Calculated properties

At the rev-vdW-DF2//r2SCAN+rVV10 level, the reaction HfCp(OMe)3 → Hf(C5H5)(OMe)2* + OMe* (HfCp(OMe)3 = (cyclopentadienyl)trimethoxohafnium) at a full inhibitor layer of (dimethylamino)trimethylsilane (bound by SiMe3(NMe2) → SiC5H14N* + ½ H2; 1.9 per nm²) on bare ruthenium(0001) (1.57 nm² cell) (remark: not checked against measurements; from a constrained structure, not a true saddle; the inhibitors move aside, over an unknown barrier) shows an apparent barrier (transition state vs. separated reactants) of 0.07 eV and a ΔE<sub>TS</sub> = E<sub>TS</sub>(with inhibitor) − E<sub>TS</sub>(without inhibitor), best site on each surface of 1.93 eV. At the r2SCAN on r2SCAN+rVV10 geometries level, the reaction Si-C + H2S → Si-SH + H-C of one molecule with one Si-C bond in amorphous Si<sub>36</sub>N<sub>22</sub>C<sub>28</sub>H<sub>54</sub> (SiCN:H, [H] = 39 at.%) (at one 1.85 Å bond picked as typical, with the attacked Si bonded to 1 H, 1 N and 2 C, and the leaving C to 1 H and 3 Si at angles of 106°, 110° and 116° to the bond) (remark: barely checked against measurements; the glass is a bond-switching model; probably about 0.2 eV too low, to judge by coupled cluster on molecules) shows a transition state energy E<sub>TS</sub> (referenced to the free gas and pristine glass) of 3.28 eV and a transition-state energy above the molecule's lowest state beside the bond of 3.17 eV. According to HSE06-D3(BJ)//r2SCAN+rVV10, the reaction O-H* + Ru(EtCp)2 → O-Ru(EtCp)* + EtCpH (Ru(EtCp)2 = bis(ethylcyclopentadienyl)ruthenium) at a full inhibitor layer of butyl(dimethylamino)dimethylsilane (bound by SiMe2(nBu)(NMe2) + H* → SiC6H15* + C2H7N; 2.1 per nm²), less one molecule per cell, on a-SiO<sub>2</sub> slab with 4.1 surface OH per nm² (1.45 nm² cell) (remark: not checked against measurements; an unconfirmed saddle; one patch of a glass that a learned potential made; the slab has a lower form) has an apparent barrier (transition state vs. separated reactants) of 1.13 eV and an activation energy from the adsorbed state of 2.30 eV. According to rev-vdW-DF2//r2SCAN+rVV10, the reaction AlMe3 → AlMe2* + Me* (AlMe3 = trimethylaluminium) at a full inhibitor layer of aniline (bound by aniline + OH* → C6H6N* + H2O; 4.5 per nm²), less one molecule per cell, on a-Al<sub>2</sub>O<sub>3</sub> slab with 7.2 surface OH per nm² (1.11 nm² cell) (remark: not checked against measurements; one patch of a glass that a learned potential made; the slab has a lower form) has an apparent barrier (transition state vs. separated reactants) of -0.41 eV, an activation energy from the adsorbed state of 0.43 eV, a ΔE<sub>TS</sub> = E<sub>TS</sub>(with inhibitor) − E<sub>TS</sub>(without inhibitor), best site on each surface of 0.63 eV and an energy of the adsorbed products relative to the separated reactants of -1.06 eV. At the r2SCAN+rVV10 level, the reaction Ru(chd)(CO)3 → Ru(chd)(CO)2* + CO* (Ru(chd)(CO)3 = tricarbonyl(1,3-cyclohexadiene)ruthenium) at a full inhibitor layer of pyridine (bound by pyridine → C5H4N* + ½ H2; 4.5 per nm²) on clean TiN (100) facet (1.78 nm² cell) (remark: not checked against measurements; a higher saddle may lie on the way; from a constrained structure, not a true saddle) shows an apparent barrier (transition state vs. separated reactants) of 1.68 eV and a ΔE<sub>TS</sub> = E<sub>TS</sub>(with inhibitor) − E<sub>TS</sub>(without inhibitor), best site on each surface of 2.61 eV. At the optB88-vdW//r2SCAN+rVV10 level, the reaction RuCp2 → C10H9Ru* + H* (by C-H scission; RuCp2 = bis(cyclopentadienyl)ruthenium) at a full inhibitor layer of pyridine (bound by pyridine → C5H4N* + ½ H2; 4.7 per nm²) on bare Cu(111) (1.48 nm² cell) (remark: not checked against measurements; from a constrained structure, not a true saddle; the inhibitors move aside, over an unknown barrier) shows an apparent barrier (transition state vs. separated reactants) of 4.01 eV, an activation energy from the adsorbed state of 4.73 eV and a ΔE<sub>TS</sub> = E<sub>TS</sub>(with inhibitor) − E<sub>TS</sub>(without inhibitor), best site on each surface of 3.61 eV. At the rev-vdW-DF2//r2SCAN+rVV10 level, the reaction Zr(NMe2)4 → Zr(NMe2)3* + NMe2* (Zr(NMe2)4 = tetrakis(dimethylamido)zirconium) at a full inhibitor layer of acetic acid (bound by AcOH → C2H3O2* + ½ H2; 7.4 per nm²), less one molecule per cell, on bare tungsten(110) (1.48 nm² cell) (remark: not checked against measurements; a higher saddle may lie on the way; from a constrained structure, not a true saddle; the inhibitors move aside, over an unknown barrier) shows an apparent barrier (transition state vs. separated reactants) of 2.79 eV, an activation energy from the adsorbed state of 3.25 eV and a ΔE<sub>TS</sub> = E<sub>TS</sub>(with inhibitor) − E<sub>TS</sub>(without inhibitor), best site on each surface of 5.95 eV. At the HSE06-D3(BJ)//r2SCAN+rVV10 level, the reaction [C2H3O2]* + HfCp(OMe)3 → OMe* + [C2H3O2]Hf(C5H5)(OMe)2 (HfCp(OMe)3 = (cyclopentadienyl)trimethoxohafnium) at a full inhibitor layer of acetic acid (bound by AcOH + NH2* → C2H3O2* + NH3; 4.3 per nm²), less one molecule per cell, on amorphous Si3N4 with 4.3 NH2 and 4.3 NH per nm² (1.16 nm² cell) (remark: not checked against measurements; its edge-sharing tetrahedra may be unusually reactive; one patch of a glass that a learned potential made; the slab has a lower form) shows an apparent barrier (transition state vs. separated reactants) of 0.81 eV, an activation energy from the adsorbed state of 1.82 eV, an energy of the adsorbed products relative to the separated reactants of -1.01 eV and an energy of the separated products relative to the separated reactants of -0.24 eV. At the rev-vdW-DF2//r2SCAN+rVV10 level, the reaction O-H* + Hf(NMe2)4 → O-Hf(NMe2)3* + HNMe2 (Hf(NMe2)4 = tetrakis(dimethylamido)hafnium) at a full inhibitor layer of aniline (bound by aniline + OH* → C6H6N* + H2O; 4.2 per nm²) on a-HfO<sub>2</sub> slab with 6.7 surface OH per nm² (1.19 nm² cell) (remark: not checked against measurements; a surface atom is drawn up, over an unknown barrier; an unconfirmed saddle; one patch of a glass that a learned potential made) shows an apparent barrier (transition state vs. separated reactants) of 1.70 eV, an activation energy from the adsorbed state of 2.34 eV and a ΔE<sub>TS</sub> = E<sub>TS</sub>(with inhibitor) − E<sub>TS</sub>(without inhibitor), best site on each surface of 3.37 eV.